Computed values

amorphous phase of In-Ga-Zn-O with 10:1:1 cation stoichiometry, O atom (bonded to 3 In and 1 Zn; 3.25 Å from the defect) at an O vacancy holding two H (charge 0; as two H on metals; the missing O was bonded to 2 In and 1 Ga; nearest metals In at 1.8 Å, In at 2.1 Å, Ga at 2.9 Å, In at 3.2 Å and In at 3.5 Å) by LAK on r2SCAN geometries (remark: such values missed their lab check; a learned potential made the glass) -> quadrupole coupling C_Q of ¹⁷O -1.75 MHz
a-GaZnO (Ga:Zn = 1:2), O atom (bonded to 1 Ga and 2 Zn; 1.97 Å from the defect) at interstitial H (charge -1; as a hydroxyl; nearest metals Zn at 2.4 Å, Zn at 2.4 Å, Ga at 2.5 Å, Zn at 2.9 Å and Zn at 3.1 Å) by DFT-r2SCAN (remark: such values missed their lab check; a learned potential made the glass; metals trap two of the electrons, and in HSE06 such forms are almost never as stable as charge +1; includes a lasting rearrangement of the glass) -> quadrupole coupling C_Q of ¹⁷O 3.83 MHz, field-gradient asymmetry η 0.63
amorphous phase of In-Ga-Zn-O with 4:2:3 cation stoichiometry, O atom (bonded to 2 In and 1 Zn; 2.88 Å from the defect) at an O vacancy with one H 2.2 Å away (charge -1; as H on metal; the missing O was bonded to 1 In, 1 Ga and 2 Zn; the metals nearest to the vacant site are Zn at 1.4 Å, Ga at 1.5 Å, Zn at 2.0 Å, In at 2.4 Å and Zn at 3.4 Å) by DFT-r2SCAN (remark: such values missed their lab check; a learned potential made the glass; it may ionize in a larger cell; metals trap two of the electrons, and in HSE06 such forms are almost never as stable as charge +1) -> quadrupole coupling C_Q of ¹⁷O 4.43 MHz, field-gradient asymmetry η 0.42
a-InGaO (In:Ga = 1:2), O atom (bonded to 3 In and 1 Ga; 3.70 Å from the defect) at interstitial H (charge -1; as H on metal; nearest metals Ga at 1.7 Å, In at 1.9 Å, Ga at 3.1 Å, Ga at 3.2 Å and In at 3.2 Å) by HSE06 on r2SCAN geometries (remark: such values missed their lab check; a learned potential made the glass; usually not the lowest form at this charge; includes a lasting rearrangement of the glass) -> quadrupole coupling C_Q of ¹⁷O 2.03 MHz
a-InGaO (In:Ga = 2:1), O atom (bonded to 2 In and 1 Ga; 2.72 Å from the defect) at an O vacancy holding two H (charge +2; as one H on metal and a hydroxyl; the missing O was bonded to 2 In and 2 Ga; nearest metals Ga at 1.8 Å, Ga at 1.9 Å, In at 2.7 Å, In at 3.2 Å and Ga at 3.5 Å) by LAK on r2SCAN geometries (remark: such values missed their lab check; a learned potential made the glass; includes a lasting rearrangement of the glass) -> quadrupole coupling C_Q of ¹⁷O 4.95 MHz
amorphous phase of In-Ga-Zn-O with 3:1:1 cation stoichiometry, O atom (bonded to 3 In and 1 Ga; 3.12 Å from the defect) at an O vacancy holding one H (charge +1; as H on metal; the missing O was bonded to 2 In and 2 Zn; nearest metals Zn at 1.7 Å, Zn at 1.8 Å, In at 2.5 Å, In at 2.7 Å and Zn at 3.6 Å) by DFT-r2SCAN (remark: such values missed their lab check; a learned potential made the glass) -> quadrupole coupling C_Q of ¹⁷O 4.40 MHz, field-gradient asymmetry η 0.56
amorphous In-Zn oxide (In:Zn = 1:3), O atom (bonded to 1 In and 3 Zn; 3.87 Å from the defect) at an O vacancy with one H 2.4 Å away (charge -1; as H on metal; the missing O was bonded to 1 In and 3 Zn; the metals nearest to the vacant site are In at 1.7 Å, Zn at 1.8 Å, Zn at 2.0 Å, Zn at 2.3 Å and In at 3.3 Å) by DFT-r2SCAN (remark: such values missed their lab check; a learned potential made the glass; it may ionize in a larger cell; metals trap two of the electrons, and in HSE06 such forms are almost never as stable as charge +1; the sign means little, as η is near 1) -> quadrupole coupling C_Q of ¹⁷O 2.02 MHz, field-gradient asymmetry η 0.91
a-InGaO (In:Ga = 1:1), O atom (bonded to 1 In and 2 Ga; 2.96 Å from the defect) at an O vacancy holding one H (charge +1; as H on metal; the missing O was bonded to 1 In and 2 Ga; nearest metals Ga at 1.9 Å, In at 2.2 Å, Ga at 2.4 Å, Ga at 2.9 Å and Ga at 3.5 Å) by HSE06 on r2SCAN geometries (remark: such values missed their lab check; a learned potential made the glass) -> quadrupole coupling C_Q of ¹⁷O 5.46 MHz